First-principles data

crystal & symmetry & system & theory & remark & result \\
\hline
monolayer WS$_2$ stacked on monolayer MoSSe & - & - & HSE06 with r2SCAN's spin-orbit shift & - & calculated band gap of MoSSe 1.94 eV; calculated band gap of WS$_2$ 2.04 eV \\
SiO$_2$(110) (I$\bar{4}$2d)/ScAlN$_2$(010) (Pmc2$_1$) [wurtzite (10-10)] stack, fit 3 & - & - & r2SCAN+rVV10 with HSE06 band edges & - & hole barrier from SiO$_2$ into ScAlN$_2$ -2.69 eV; electron barrier from ScAlN$_2$ into SiO$_2$ 0.927 eV \\
TlGa$_3$O$_6$ & Pna2$_1$ & - & r2SCAN+rVV10 & - & modulus of rigidity (G) 53 GPa; modulus of elasticity 144 GPa \\
TlInTeO$_6$ & P321 & - & r2SCAN & - & net magnetization 0.00 μB per atom \\
monolayer BiTeI stacked on monolayer MoSi$_2$N$_4$ & - & - & r2SCAN+rVV10 & - & interlayer adhesion energy 14.2 meV Å⁻²; vdW gap width 3.51 Å; interface dipole (ID) 0.0813 eV \\
Na$_7$CuTa$_4$Sb$_4$O$_{24}$ (001) surface & P$\bar{4}$ & - & r2SCAN & may be polar & surface energy γ 1.20 J m⁻² \\
CaMg$_2$N$_2$(10$\bar{1}$1) (P$\bar{3}$m1) grown on SrMg$_2$N$_2$(10$\bar{1}$1) (P$\bar{3}$m1), fit 3 & - & - & r2SCAN+rVV10 & - & work of separation (WoS) 2.19 J m⁻²; smallest cross-interface atomic separation 2.12 Å; dipole-induced potential shift at the interface 0.467 eV \\
VTc(110) (Pm$\bar{3}$m) grown on ZnGa$_2$O$_4$(110) (Fd$\bar{3}$m) & - & - & r2SCAN+rVV10 & this method failed a lab check: work of separation & work of separation (WoS) 2.59 J m⁻² \\
Gd$_2$BiO$_2$(103) (I4/mmm) grown on HfN(100) (Fm$\bar{3}$m) & - & - & r2SCAN+rVV10 & - & work of separation (WoS) 1.67 J m⁻²; smallest cross-interface atomic separation 2.07 Å; work function of Gd$_2$BiO$_2$ minus that of HfN 1.73 eV \\
Ta$_5$C$_4$N & I4/m & - & r2SCAN & - & heat of formation -0.78 eV/atom \\
P21/c La2Si2O7(001) on R-3 CrCl3(0001) & - & - & r2SCAN+rVV10 with HSE06 band edges & - & hole barrier from La$_2$Si$_2$O$_7$ into CrCl$_3$ 1.58 eV; electron barrier from CrCl$_3$ into La$_2$Si$_2$O$_7$ 4.62 eV \\
Ca$_2$HfGeO$_6$ & P2$_1$/c & start: r²SCAN & G0W0 from r2SCAN & - & lowest direct E$_g$^QP (G0W0 from r2SCAN) 7.18 eV; smallest vertical gap minus band gap by single-shot GW on r2SCAN orbitals 0.10 eV \\
Ta(110) coating on K-ended KMgF$_3$(001) (cubic perovskite type) & - & - & r2SCAN+rVV10 with HSE06 band edges & - & Φ$_{Bn}$ 2.76 eV \\
Pm-3n V3Sn(110) on Pm-3m SrTiO3(110) & - & - & r2SCAN+rVV10 & - & smallest cross-interface atomic separation 1.84 Å; dipole-induced potential shift at the interface -0.0844 eV \\
Y5C2Te3 & P-6m2 & - & r2SCAN+rVV10 & - & heat of formation -1.20 eV/atom \\
NiSi$_2$(111) (Fm$\bar{3}$m) grown on NaH(100) (Fm$\bar{3}$m) & - & - & r2SCAN+rVV10 & this method failed a lab check: work of separation & work of separation (WoS) 0.680 J m⁻² \\